Simulation summary

| Compound | System | Theory | Remark | Result |
|---|---|---|---|---|
| threefold-coordinated Ga with a dangling bond, bonded to two As and one O, near the interface of Al₂O₃ on the cation-terminated In₀.₅Ga₀.₅As(001) surface | 0.5 Å into the In0.5Ga0.5As from interface 1, the upper cation-terminated (001) face of In0.5Ga0.5As against Al2O3, total charge 0, reaction: Ga-H → bare Ga + H in a nearby bond | HSE06 + transition-state theory with a kT/h prefactor | one path at one site in one model; the bonds that change differ from those named; not checked against measurements | log10 of the forward rate constant (s⁻¹) from the ZPE-corrected barrier at 125 °C -8.8; log10 of the forward rate constant (s⁻¹) from the ZPE-corrected barrier at 400 °C 0.3 |
| O vacancy near the nitrided SiO₂/4H-SiC interface (polar faces) | 0.4 Å into the amorphous SiO2 from interface 1, the Si face, (0001), of 4H-SiC against nitrided SiO2, total charge 0, reaction: Si-Si + H2 → Si-H + H-Si | HISS + transition-state theory with a kT/h prefactor | one path at one site in one model; may include a change elsewhere in the stack; not checked against measurements | log10 of the forward rate constant (s⁻¹) from the ZPE-corrected barrier at 125 °C -12.6; log10 of the forward rate constant (s⁻¹) from the ZPE-corrected barrier at 400 °C -2.0; log10 of the reverse-reaction rate per second with zero-point vibrational energy correction, 125 °C -16.8; log10 of the reverse-reaction rate per second with zero-point vibrational energy correction, 400 °C -4.4 |
| interface between SiO₂ and Si(001) | Si dangling bond (backed by three Si, a model of the Pb1 centre) near the interface, 0.6 Å into the Si from interface 2, total charge 0, reaction: Si• + H2 → Si-H + H | r2SCAN + transition-state theory with a kT/h prefactor | one path at one site in one model; the same calculation in HSE06 missed its lab check | log10 of the forward rate constant (s⁻¹) from the ZPE-corrected barrier at 125 °C 1.6; log10 of the forward rate constant (s⁻¹) from the ZPE-corrected barrier at 400 °C 6.4 |
| threefold-coordinated Si atom with one dangling bond and three O neighbours, near the interface between SiO₂ and Si₀.₇₅Ge₀.₂₅(001) strained to the Si lattice | 3.6 Å into the amorphous SiO2 from interface 2, total charge 0, reaction: Si• + H2 → Si-H + H | HISS + transition-state theory with a kT/h prefactor | one path at one site in one model; the same calculation in HSE06 missed its lab check | log10 of the forward rate constant (s⁻¹) from the ZPE-corrected barrier at 125 °C 8.0; log10 of the forward rate constant (s⁻¹) from the ZPE-corrected barrier at 400 °C 10.3 |
| a regular O atom near the interface of amorphous Al2O3 on amorphous In3GaZn2O8 | 2.1 Å into the amorphous Al2O3 from interface 2, total charge +1, reaction: O-H → H on another O, sought towards the channel's middle | r2SCAN + transition-state theory with a kT/h prefactor | one path at one site in one model; not checked against measurements | log10 of the forward rate constant (s⁻¹) from the ZPE-corrected barrier at 125 °C 4.5; log10 of the forward rate constant (s⁻¹) from the ZPE-corrected barrier at 400 °C 8.2 |
| regular Zn-O bond near the boundary between an amorphous SiO₂ layer and its amorphous InGaZnO₄ underlayer (model 2) | 0.1 Å into the amorphous SiO2 from interface 1, total charge 0, reaction: Zn-O + H2 → Zn-H + H-O | HISS + transition-state theory with a kT/h prefactor | one path at one site in one model; may include a change elsewhere in the stack; not checked against measurements | log10 of the forward rate constant (s⁻¹) from the ZPE-corrected barrier at 125 °C -7.1; log10 of the forward rate constant (s⁻¹) from the ZPE-corrected barrier at 400 °C 1.3; log10 of the reverse-reaction rate per second with zero-point vibrational energy correction, 125 °C -3.4; log10 of the reverse-reaction rate per second with zero-point vibrational energy correction, 400 °C 3.5 |
| unsaturated bond on a Ga atom bonded to three N atoms, close to the interface of Si₃N₄ on the polar faces of GaN | 0.6 Å into the GaN from interface 1, the Ga face, (0001), of GaN against Si3N4, total charge 0, reaction: Ga-H → bare Ga + H on a nearby anion | r2SCAN + transition-state theory with a kT/h prefactor | one path at one site in one model; a route with other bond changes is lower; not checked against measurements | log10 of the forward rate constant (s⁻¹) from the ZPE-corrected barrier at 125 °C -18.9; log10 of the forward rate constant (s⁻¹) from the ZPE-corrected barrier at 400 °C -5.7; log10 of the reverse-reaction rate per second with zero-point vibrational energy correction, 125 °C -1.3; log10 of the reverse-reaction rate per second with zero-point vibrational energy correction, 400 °C 4.7 |
| O vacancy in the vicinity of the a-In₂O₃/a-HfO₂ interface | 0.6 Å into the amorphous In2O3 from interface 1, total charge +1, reaction: H in the O vacancy → the vacancy + H on a nearby anion | HSE06 + transition-state theory with a kT/h prefactor | one path at one site in one model; an end point may not be fully relaxed; not checked against measurements | log10 of the forward rate constant (s⁻¹) from the ZPE-corrected barrier at 125 °C -1.0; log10 of the forward rate constant (s⁻¹) from the ZPE-corrected barrier at 400 °C 4.9 |
| a regular Zn-O bond near the interface of amorphous Al2O3 on amorphous InGaZn4O7 | 0.2 Å into the amorphous Al2O3 from interface 1, total charge 0, reaction: Zn-O + H2O → Zn-OH + H-O | r2SCAN + transition-state theory with a kT/h prefactor | one path at one site in one model; not checked against measurements | log10 of the forward rate constant (s⁻¹) from the ZPE-corrected barrier at 125 °C -4.4; log10 of the forward rate constant (s⁻¹) from the ZPE-corrected barrier at 400 °C 2.9; log10 of the reverse-reaction rate per second with zero-point vibrational energy correction, 125 °C -2.8; log10 of the reverse-reaction rate per second with zero-point vibrational energy correction, 400 °C 3.8 |
| a Ge dangling bond (backed by two Si and one Ge) near the interface of SiO2 on relaxed Si0.5Ge0.5(001) | 0.9 Å into the Si0.5Ge0.5 from interface 1, total charge 0, reaction: Ge• + H2O → Ge-OH + H | LC-ωPBE + transition-state theory with a kT/h prefactor | one path at one site in one model; the released atom ends up bonded, not free; not checked against measurements | log10 of the forward rate constant (s⁻¹) from the ZPE-corrected barrier at 125 °C -0.1; log10 of the forward rate constant (s⁻¹) from the ZPE-corrected barrier at 400 °C 5.4 |
| a Si dangling bond (backed by two Ge and one O) near the interface of HfO2/SiO2 on Si0.75Ge0.25(001) strained to Si | 0.4 Å into the Si0.75Ge0.25 from interface 4, the lower (001) face of Si0.75Ge0.25 against SiO2, total charge 0, reaction: Si• + H2O → Si-OH + H | r2SCAN+rVV10 + transition-state theory with a kT/h prefactor | one path at one site in one model; the released atom ends up bonded, not free; not checked against measurements | log10 of the forward rate constant (s⁻¹) from the ZPE-corrected barrier at 125 °C -6.8; log10 of the forward rate constant (s⁻¹) from the ZPE-corrected barrier at 400 °C 1.5 |
| O vacancy in the vicinity of the a-InGa₃Zn₂O₈/a-Al₂O₃ interface | 4.9 Å into the amorphous InGa3Zn2O8 from interface 1, total charge 0, reaction: the O vacancy + H2 → 2 H on its cations | RPBE + transition-state theory with a kT/h prefactor | one path at one site in one model; not checked against measurements | log10 of the forward rate constant (s⁻¹) from the ZPE-corrected barrier at 125 °C 1.6; log10 of the forward rate constant (s⁻¹) from the ZPE-corrected barrier at 400 °C 6.5; log10 of the reverse-reaction rate per second with zero-point vibrational energy correction, 125 °C 0.5; log10 of the reverse-reaction rate per second with zero-point vibrational energy correction, 400 °C 5.8 |
| gallium dangling bond back-bonded to three arsenic atoms near the interface of HfO₂ with the (110) surface of GaAs | 1.0 Å into the GaAs from interface 2, the lower (110) face of GaAs against HfO2, total charge 0, reaction: Ga• + H2 → Ga-H + H | LC-ωPBE + transition-state theory with a kT/h prefactor | one path at one site in one model; the released atom ends up bonded, not free; not checked against measurements | log10 of the forward rate constant (s⁻¹) from the ZPE-corrected barrier at 125 °C 3.7; log10 of the forward rate constant (s⁻¹) from the ZPE-corrected barrier at 400 °C 7.7; log10 of the reverse-reaction rate per second with zero-point vibrational energy correction, 125 °C -1.1; log10 of the reverse-reaction rate per second with zero-point vibrational energy correction, 400 °C 4.9 |
| Si4O5N2 on Si(001) | Si dangling bond (backed by three Si, a centre of the Pb family) near the interface, 0.9 Å into the Si from interface 1, total charge 0, reaction: Si-H + HF → Si-F + H2 | r2SCAN + transition-state theory with a kT/h prefactor | one path at one site in one model; the reactants have a lower arrangement; not checked against measurements | log10 of the forward rate constant (s⁻¹) from the ZPE-corrected barrier at 125 °C -2.8; log10 of the forward rate constant (s⁻¹) from the ZPE-corrected barrier at 400 °C 3.9 |
| unsaturated bond on a Si atom bonded to three N atoms, close to the interface of Si₃N₄ on the polar faces of Al₀.₂₅Ga₀.₇₅N | 1.0 Å into the amorphous Si3N4 from interface 2, the N face, (000-1), of Al0.25Ga0.75N against Si3N4, total charge 0, reaction: among the atoms of Si• + HCl, a step that breaks N-Si and Si-H and forms N-H and Si-Cl | LC-ωPBE + transition-state theory with a kT/h prefactor | one path at one site in one model; a more direct path may be much lower; the dangling bond's spin starts on another atom; not checked against measurements | log10 of the forward rate constant (s⁻¹) from the ZPE-corrected barrier at 125 °C 0.7; log10 of the forward rate constant (s⁻¹) from the ZPE-corrected barrier at 400 °C 5.9 |
| vacant oxygen site near the boundary between (112̄0)-oriented ZnO and its amorphous Al₂O₃ overlayer | 0.5 Å into the amorphous Al2O3 from interface 1, total charge +2, reaction: H in the O vacancy + H on a nearby anion → the vacancy + H2 | r2SCAN + transition-state theory with a kT/h prefactor | one path at one site in one model; not checked against measurements | log10 of the forward rate constant (s⁻¹) from the ZPE-corrected barrier at 125 °C 5.2; log10 of the forward rate constant (s⁻¹) from the ZPE-corrected barrier at 400 °C 8.6 |